Simulation summary

Calculations on gaseous Mg(tBu)2⁻ (doublet, anion of: bis(tert-butyl)magnesium) with ωB97X-D3(BJ) yield a net atomic charge of magnesium in the Hirshfeld scheme of 0.11 e, a Hirshfeld charge on each tert-butyl ligand of -0.55 e, a Hirshfeld spin population on the Mg atom of 0.73 and a Hirshfeld spin population on each tert-butyl ligand of 0.14. With HSE06 on r²SCAN geometries, we obtain for an O atom (bonded to 3 In; 3.11 Å from the defect) at an O vacancy (charge +2; the missing O was bonded to 3 In; nearest metals In at 2.1 Å, In at 2.2 Å, In at 2.5 Å, In at 3.4 Å and In at 3.8 Å) in In2O3 (amorphous) (remark: such values missed their lab check; a learned potential made the glass) a C_Q(¹⁷O) of 5.33 MHz. With HSE, we obtain for B on Al's site next to Sc on Al's site in wurtzite AlN (space group P63mc) (charge +1, spin 1/2, about Cs symmetry, nucleus: Sc with 4 N at 2.03 to 2.12 Å, part of the defect, 3.01 Å from the atom with the most spin) (remark: transition-metal guests' couplings missed their lab check) an a_iso(⁴⁵Sc) of -0.70 MHz and a ⁴⁵Sc dipolar hyperfine coupling constant T (A∥ = a_iso + 2T) of 0.68 MHz. Calculations on the band of the bend of NH bonded to two Si (mixed with the bend of CH bonded to two C and Ru; 2 modes per cell) at the reacting site after the step N-H* + Ru(EtCp)(dmpd) → N-Ru(EtCp)* + Hdmpd (dmpd = 2,4-dimethylpentadienyl) on β-Si3N4(0001) with 6.0 NH2 and 6.0 NH per nm² (1.5 nm² cell) with GGA-PBEsol (remark: not checked against measurements; the product may have lower forms; rough, from few k-points) yield an integrated IR absorption intensity per cell, summed over both in-plane polarisations of 190 km/mol. Calculations on the gas-phase reaction Rh(C2H4)2Cp + CH3CH2OH = Rh(CH3CH2O)(C2H4)2 + CpH with transition-state theory with Eckart tunneling on PW6B95-D3(BJ)//ωB97X-D3(BJ) (remark: the same calculation in ωB97M-V missed its lab check on rates) yield a log10 of the high-pressure-limit rate constant (cm³ molecule⁻¹ s⁻¹) at 100 °C of -34.5, a log10 of the high-pressure-limit rate constant (cm³ molecule⁻¹ s⁻¹) at 200 °C of -30.5, a log10 of the high-pressure-limit rate constant (cm³ molecule⁻¹ s⁻¹) at 300 °C of -27.9 and a log10 of the high-pressure-limit rate constant (cm³ molecule⁻¹ s⁻¹) at 400 °C of -26.1. With HSE, we obtain for the point defect Cu_i in corundum-type gallium oxide (charge +1) (remark: rough, as an atom is too loosely held to be harmonic) a longitudinal force constant ΦL(Cu–O) for the 6 O atoms nearest to Cu of 3.3 eV/Å² and a longitudinal force constant ΦL(Cu–Ga) for the 2 Ga atoms nearest to Cu of 7.8 eV/Å². Calculations on the reaction O-H* + (O)2SiH(NMe2)* → (O)3SiH* + HNMe2 (later ligand exchange; following O-H* + SiH(NMe2)3 → O-SiH(NMe2)2* + HNMe2 and then O-H* + O-SiH(NMe2)2* → (O)2SiH(NMe2)* + HNMe2; the grafted Si is bonded to two O of the surface) on hydroxylated α-Al2O3(0001), with 15.3 bridging OH per nm² (1.37 nm² cell) with r²SCAN+rVV10 (remark: so low a frequency is only rough) yield a lower bound on the magnitude of the TS imaginary frequency of 198 cm-1. With RPBE on r²SCAN geometries, we obtain for vacancy-mediated Ca diffusion in ruthenium monosilicide (space group Pm-3m, No. 221) (on Si's site, paired with a vacancy of Si) (remark: the same calculation in r2SCAN missed its lab check; may not be converged with the cell's size) a Q at fixed vacancy concentration of 2.32 eV. With optB88-vdW//rev-vdW-DF2, we obtain for Al(CH3CH(CH2)CH3)2(EtCp)_ads → Al(CH3CH(CH2)CH3)(EtCp)_ads + CH3CH(CH2)CH3_ads on the Al-terminated Ni2Al3 (10-11) surface (remark: this method puts whole depositions too far uphill; an adsorbate's ring lies on the surface, and has nearly left its metal) a ΔrE for separately adsorbed species of -0.45 eV. With HSE, we obtain for Si on Zr's site next to Si on Zr's site in monoclinic ZrO2 (space group P21/c) (charge -1, spin 1/2, about C1 symmetry, nucleus: Zr with 7 O at 2.03 to 2.31 Å, 5.79 Å from the atom with the most spin) (remark: hardly checked against measurements for such a metal; this charge is never the stable one; the orbital term is left out, and may be large; the isotropic part lacks core polarization) an anisotropic component (A∥ − A_iso)/2 of the ⁹¹Zr hyperfine tensor of 0.57 MHz. With ωB97X-D3(BJ), we obtain for the reactant complex of the gas-phase reaction Hf(N(CH3)2)3Cp + Si(NH2)4 → Hf(N(CH3)2)2(NH2)Cp + Si(NH2)3(N(CH3)2) (singlet; second reactant: a molecular model of an amino group; surface modeled: silicon nitride) a d(Si–N) for the bond formed by the reaction of 4.44 Å and a Mayer bond order (MBO) of the Si–N bond created during the reaction of 0.00. With HSE06 ΔSCF on r²SCAN+rVV10 geometries, we obtain for an In atom (in C2H6In; bonded to 2 C, and to P and In of the surface) of reacted InMe3 (split into C2H6In (on In and P) and CH3 (on P)) on bare InP(110) surface (coverage 0.68 per nm²) (remark: its lab check passed, but had no case like this; its calibration, in a metal, may not carry over; other products may be lower) an In 3d5/2 core ionization energy (relative to the vacuum level of the surface with no adsorbate, calibrated using one experimental peak) of 448.42 eV.